{"formula": "ordered YP0.25Sb0.75", "sg": "No. 65", "xc": "PET-OMAD-S (machine-learned potential)", "remark": "without LO-TO splitting", "highest phonon wavenumber at q = 0 (without LO–TO splitting) [cm⁻¹]": 234}
{"formula": "Ba1 Ir1 Rh1", "sg": "No. 74", "xc": "optB88-vdW", "electronic DOS in a window of about ±0.2 eV centered on the Fermi energy [states/eV per atom]": 1.173}
{"formula": "Ca2 Li1 P1 Se1", "sg": "No. 123", "xc": "DFT (r2SCAN)", "harmonic mean of the directional hole effective masses [m₀]": 0.381}
{"formula": "Cs3RbAu2As2", "sg": "Pm", "xc": "DFT (r2SCAN)", "remark": "doubtful", "static relative permittivity": 12.4}